First-principles data

r2SCAN+rVV10 run on Cl₂ on an initially clean (110) surface of In₀.₅Ga₀.₅As, molecular adsorption, coverage 0.69 nm⁻² (remark: the alloy is an ordered stand-in; at best metastable, as a reacted form is lower in r2SCAN+rVV10) finished: deformation energy of the surface = 0.16 eV, deformation energy of the adsorbate = 0.66 eV, interaction energy of the deformed adsorbate and surface = -1.53 eV, nonlocal dispersion term of the adsorption energy = -0.18 eV, zero-point energy change on adsorption = 0.01 eV, highest harmonic wavenumber of the adsorbate = 258 cm-1
r2SCAN on r2SCAN+rVV10 geometries run on clean (100) facet of the cubic polymorph of TaN (distorted structure), N atom (bonded to 2 C and Sn; N-C 1.45 Å, N-Sn 2.07 Å) of intact adsorbed Sn(NMe2)4, surface coverage 0.65 nm⁻² (remark: the thin slab distorts; the surface is metastable, as it has a lower form; at best metastable, as a reacted form is lower) finished: Bader charge of N (ground state) = -1.29 e
PW6B95-D3(BJ)//ωB97X-D3(BJ) run on gas-phase formation of ReHF₅ and AlH₂F from ReF₆ and AlH₃ via ligand exchange (remark: not checked against measurements; strong spin-orbit coupling is left out) finished: reaction enthalpy at 298 K = -102.0 kJ/mol
HSE06 on r2SCAN+rVV10 geometries run on Ga/Lu co-doped zinc-blende AlN (8.33% Ga and 8.33% Lu, as fractions of cation sites), no applied stress, one SQS realization with cell contents Al₄₀Ga₄Lu₄N₄₈ (remark: not checked against measurements) finished: highest filled level relative to the wurtzite phase's (aligned at the anions) = -0.13 eV, lowest empty level relative to the wurtzite phase's (aligned at the anions) = -0.70 eV
G0W0@ωB97X-D3(BJ)//ωB97X-D3(BJ) run on gaseous InCl(OH), name: chloro(hydroxo)indium (remark: not checked against measurements) finished: binding energy of occupied level 13 (counted from the highest, with levels of like energy grouped) = 30.1 eV
PBEsol on HSE06 geometries run on InP (indium phosphide), carbon substituting for phosphorus next to carbon substituting for phosphorus, charge +1, spin 1/2, about Cs symmetry, nucleus: In with 1 C at 2.35 Å, 2 P at 2.61 Å and 1 In at 3.08 Å, 3.75 Å from the atom with the most spin (remark: this charge is never the stable one; the isotropic part lacks core polarization) finished: isotropic ¹¹⁵In hyperfine coupling a = 959 MHz, axial ¹¹⁵In hyperfine coupling b (A∥ = a + 2b) = 22.9 MHz
RPBE on rescaled r2SCAN geometries run on added fluorine atom in amorphous TaC, not ZPE-corrected, lowest-energy site of one cell, surrounding Ta atoms at 2.08, 2.34 and 2.40 Å (remark: not checked against measurements; a site's energy may be too low, if the glass itself settled; a most stable site has a host atom moved to another place, and a lower one may have been missed; a learned potential made the glass) finished: solution energy at the most stable site (per atom, from F2 gas) = -3.12 eV
HSE06-D3(BJ)//r2SCAN+rVV10 run on amorphous SiO₂ with a surface OH concentration of 4.1 × 10¹⁴ cm⁻², etch step (*O)SiF3 + HF(g) + NH3(g) → *OH + NH3(g) + SiF4(g) (HF breaking the last Si-O back bond, with NH3 as the proton's relay; once the site has reacted with 1 HF), one Si at the site coordinated before the step to F at 1.56, 1.57 and 1.57 Å and O at 1.59 Å, 1.45 nm² simulation cell (remark: not checked against measurements; a better way to the gas may need less; one patch of a glass that a learned potential made; one site of one small amorphous model; the product is barely a minimum; the surface is metastable, as it has a lower form) finished: desorption energy of both gaseous products = 1.06 eV
DFT-PBEsol run on Zn_n cluster (n = 3) on a clean wurtzite ZnO(101̄0) slab, no reaction with the surface (remark: the same calculation in r2SCAN+rVV10 missed its lab check; the flat form isn't level) finished: energy of the heaped or upright form less the flat-lying form = 0.10 eV
RPBE//rev-vdW-DF2 run on reaction Mo(CH2CHCH2)Cp(CO)2* → Mo(CH2CCH2)Cp(CO)2* + H* on Mo(321) precovered with 10.8 NH per nm², A = 1.67 nm² (remark: the clean surface was searched harder than the layer; it binds differently on the clean surface) finished: energy of the transition state less that on the clean surface, both relative to the gas = 4.10 eV
r2SCAN ΔSCF on r2SCAN+rVV10 geometries run on bare (111)-oriented copper surface, O atom (bonded to C and Hf; one of 2 alike) of intact adsorbed Hf(OtBu)4, surface coverage 0.67 nm⁻² (remark: its lab check passed, but had no case like this) finished: core-level O 1s binding energy (from the Fermi level, calibrated to one measured line) = 530.99 eV
r2SCAN+rVV10 run on amorphous Ga2O3, reaction Ga-O + H2S → Ga-SH + H-O of one molecule with one Ga-O bond, at one 1.79 Å bond picked for a low transition state and for a low product, with the attacked Ga bonded to 4 O, and the leaving O to 2 Ga at an angle of 103° to the bond (remark: not checked against measurements; a learned potential made the glass; the search is unsure in glasses with a metal) finished: energy of the molecule beside the bond before it reacts (relative to the free gas and the empty glass) = -0.03 eV
DFT-r2SCAN run on CoSi2 (space group Fm-3m), cleavage through a sheet of Cu on Co sites in the (111) plane, fluorite-type structure, 2.05 Cu per nm² or 1 per 4 primitive cells of the plane, neutral cell, cut between atomic planes 1.53 Å apart, with Si outermost on both sides finished: traction (at a rigid opening of 0.25 Å) = 26.2 GPa, traction (at a rigid opening of 0.45 Å) = 29.9 GPa, traction (at a rigid opening of 0.65 Å) = 27.6 GPa, traction (at a rigid opening of 0.9 Å) = 21.7 GPa, traction (at a rigid opening of 1.4 Å) = 7.79 GPa, traction (at a rigid opening of 2.2 Å) = 1.85 GPa
HSE06-D3(BJ)//r2SCAN+rVV10 run on bare monoclinic ZrO2(001), etch step *Zr + *OH + HBr(g) → *Zr-Br + H2O(g) (HBr turning OH into H2O; once the site has reacted with 1 HBr), 1.07 nm² cell (remark: the surface is metastable, as it has a lower form) finished: theoretical gap of the thin slab with its surface states (before the step) = 4.85 eV, highest occupied level of the slab (before the step, relative to vacuum) = -8.16 eV, lowest unoccupied level of the slab (before the step, relative to vacuum) = -3.30 eV
ωB97M-V/SMD//B3LYP-D4 run on the aqueous cleavage of the Si-O bond of Si(OH)-O at a corner of the cube Si8O12, whose other corners bear H (a cluster model of SiO2) by F⁻, 3 further explicit waters, etchant at 1 mol/L, associative path (remark: this method missed its lab check) finished: electronic energy of the reactant complex relative to the separated reactants = -54.3 kJ/mol, electronic energy of the first transition state relative to the separated reactants (Si-F forms) = -32.1 kJ/mol, electronic energy of the intermediate relative to the separated reactants (adduct) = -58.9 kJ/mol, electronic energy of the second transition state relative to the separated reactants (Si-O breaks) = -15.4 kJ/mol
B2GP-PLYP-D3(BJ)//ωB97X-D3(BJ) run on gas-phase dissociative electron attachment e⁻ + PtMe2(PMe3) → PtMe(PMe3)⁻ + CH3 (remark: not checked against measurements) finished: thermochemical threshold energy at 0 K = 0.60 eV
DFT-r2SCAN run on polar orthorhombic (Pca21) HfO2 with Sc on 6.25% of the cation sites and W on 3.12% of the cation sites, stress-free, one quasi-random Hf29Sc2WO64 cell, uniform polarization reversal with the polar and spacer layers swapping roles (remark: the same calculation in r2SCAN+rVV10 missed its lab check; another path to the same state is lower; real films switch at far lower fields) finished: intrinsic coercive field from the path's steepest slope (forward) = 20.2 MV/cm, intrinsic coercive field from the path's steepest slope (backward) = 18.3 MV/cm
harmonic transition-state theory on r2SCAN+rVV10//rev-vdW-DF2 run on N₂H₄* dissociation to 2 NH₂* on the Ir(111) surface covered with 2.9 PF₃ per nm², A = 1.03 nm² (remark: the same calculation in rev-vdW-DF2 missed its lab check on clean surfaces' barriers; the barrier may be too low, as DFT didn't follow the whole path; any barrier to entering the layer is left out) finished: log10 of the reaction probability per collision from the gas (300 °C, if the layer doesn't block it) = 0.0
RPBE on r2SCAN geometries run on trigonal Nb₂N (diniobium nitride) (space group P3̄1m, #162), vacancy-mediated iridium diffusion, substitutional on the Nb site, paired with V_Nb (remark: not checked against measurements; activation energies built on it missed their lab check) finished: migration barrier (within the (001) plane) = 2.77 eV, upper bound on the migration barrier (in all three dimensions) = 2.89 eV, top of the highest hop in which the guest moves (above the lowest guest-vacancy pair) = 2.05 eV
DD-r2SCAN run on ordered Hf₀.₅Zr₀.₅O₂ (space group Pc, #7), interstitial hydrogen atom next to magnesium substituting for hafnium, net spin moment: 1 μB for charge 0, 0 μB for charge -1, metastable defect configuration for charge 0 (remark: one charge is never the lowest (negative U); the host also self-traps holes; such values missed their lab check) finished: vertical photoionization energy (hole release from charge 0) = 2.90 eV
rev-vdW-DF2 run on gaseous Ti(C16H29Si)(C7H7) (C16H29Si has SMILES Cc1c(C(C)C)c(C(C)C)c(C)[c-]1[Si](C)(C)C, C7H7 has SMILES C1=CC=C[CH-]C=C1), from the crystal with space group Cmce, 4 formula units per primitive cell, hypothetical packing copied from the Zr analogue finished: dipole moment = 2.56 D, mean Ti-C bond length = 2.268 Å
r2SCAN+rVV10 run on β-Si3N4(0001) with 6.0 Si-H and 6.0 NH per nm², etch step (*N)2(*NH)SiH + HF(g) + NH3(g) → (*N)2(*NH)SiF + H2(g) + NH3(g) (HF replacing H, with NH3 as the proton's relay), 1.50 nm² cell (remark: the saddle covers only part of the step; charges from the smooth valence density) finished: Bader charge of the reacting Si atom at the transition state = 3.11 e, Bader charge of the reacting F atom at the transition state = -0.87 e, Bader charge of the reacting N atom at the transition state = -1.24 e
rev-vdW-DF2 run on F at a subsurface interstitial site of Rh(110), 1.6 F atoms/nm², lowest-energy site 2.15–4.3 Å below the surface finished: height of F above the clean surface's top atoms = -3.65 Å, distance from F to the nearest Rh = 1.98 Å, Bader charge of F = -0.63 e
HSE06 on r2SCAN geometries run on amorphous In-Ga-Zn-O (In:Ga:Zn = 3:2:1), Ga atom (bonded to 4 O and 1 H; to 4 O without the defect; 1.91 Å from the defect) at interstitial H (charge -1; as H on metal; nearest metals In at 1.8 Å, Ga at 1.9 Å, Ga at 2.3 Å, In at 2.6 Å and Ga at 3.7 Å) (remark: such values missed their lab check; a learned potential made the glass; usually not the lowest form at this charge; includes a lasting rearrangement of the glass) finished: quadrupole coupling C_Q of ⁷¹Ga = -10.4 MHz
r2SCAN on HSE06 geometries run on polar orthorhombic hafnium oxide (space group Pca2₁, #29), fluorine substituting for oxygen next to fluorine substituting for oxygen, defect charge -1, S = 1/2, O positions (3 × Hf, d_avg = 2.10 Å) and (4 × Hf, d_avg = 2.18 Å), ~C1 point symmetry (remark: this charge is never the stable one; the electron may be partly the host's own) finished: net spin on all the F atoms = 0.02 electrons, net spin on all the Hf atoms = 0.69 electrons, net spin on all the O atoms = 0.29 electrons
r2SCAN + transition-state theory with a kT/h prefactor run on regular Si-N bond near the nitrided SiO₂/4H-SiC interface on the polar faces, 1.6 Å into the amorphous SiO2 from interface 1, the Si face, (0001), of 4H-SiC against nitrided SiO2, total charge 0, reaction: Si-N + H2O → Si-OH + H-N (remark: one path at one site in one model; may include a change elsewhere in the stack; not checked against measurements) finished: log10 of the zero-point-corrected forward rate per second (at 125 °C) = -2.2, log10 of the zero-point-corrected forward rate per second (at 400 °C) = 4.2, log10 of the zero-point-corrected reverse rate per second (at 125 °C) = 2.2, log10 of the zero-point-corrected reverse rate per second (at 400 °C) = 6.8
DFT-r2SCAN run on amorphous In-Zn-O with In:Zn = 1:5, O atom (bonded to 1 In and 3 Zn; 3.87 Å from the defect) at interstitial H (charge +1; as a hydroxyl; nearest metals In at 2.5 Å, Zn at 2.5 Å, Zn at 2.6 Å, Zn at 2.8 Å and Zn at 2.8 Å) (remark: such values missed their lab check; a learned potential made the glass; includes a lasting rearrangement of the glass) finished: quadrupole coupling C_Q of ¹⁷O = 3.19 MHz, field-gradient asymmetry η = 0.79
DFT-r2SCAN run on amorphous In-Ga-Zn-O (In:Ga:Zn = 1:1:4), O atom (bonded to 2 In and 1 Zn; 3.01 Å from the defect) at an O vacancy with one H 3.0 Å away (charge -1; as H on metal; the missing O was bonded to 1 In and 2 Zn; the metals nearest to the vacant site are In at 1.5 Å, Zn at 1.7 Å, Zn at 2.6 Å, Ga at 3.1 Å and Zn at 3.1 Å) (remark: such values missed their lab check; a learned potential made the glass; metals trap two of the electrons, and in HSE06 such forms are almost never as stable as charge +1) finished: quadrupole coupling C_Q of ¹⁷O = 4.97 MHz, field-gradient asymmetry η = 0.60
binary-encounter-Bethe (BEB) theory on G0W0 levels//ωB97X-D3(BJ) run on gaseous GeMeF3, name: trifluoro(methyl)germane (remark: this method missed its lab check) finished: peak total electron-impact ionization cross section = 8.78 Å²
r2SCAN+rVV10//rev-vdW-DF2 run on (CH3)3CNH2 adsorbed on Ru(0001) precovered with 1.9 (Cp) per nm², 1.59 nm² cell (remark: the same calculation in rev-vdW-DF2 missed its lab check on clean surfaces) finished: adsorption energy (negative if bound) = -1.22 eV
r2SCAN on HSE06 geometries run on AlN (aluminum nitride), nitrogen vacancy defect next to silicon substituting for aluminum, charge -3, spin 1/2, about Cs symmetry, nucleus: N with 4 Al at 1.88 to 1.93 Å, 3.8 Å from the atom with the most spin, mean of 2 alike (remark: in a test radical the isotropic part was over 25% off the all-electron value) finished: isotropic ¹⁴N hyperfine coupling a = 12.0 MHz, axial ¹⁴N hyperfine coupling b (A∥ = a + 2b) = 1.66 MHz
DFT-r2SCAN run on amorphous In-Ga-Zn-O (In:Ga:Zn = 10:1:1), In atom (bonded to 5 O and 1 H; to 5 O without the defect; 1.97 Å from the defect) at interstitial H (charge -1; as H on metal; nearest metals In at 1.9 Å, In at 2.0 Å, Zn at 2.5 Å, In at 3.0 Å and In at 3.6 Å) (remark: not checked against measurements; a learned potential made the glass; usually not the lowest form at this charge; without the cell's charged background, about 0.2 eV higher per unit of positive charge; with the core hole its sign may differ) finished: initial-state In 1s binding-energy shift (relative to its element's mean in the defect-free film) = -0.15 eV, initial-state In 1s binding-energy shift (relative to the same atom without the defect) = -0.23 eV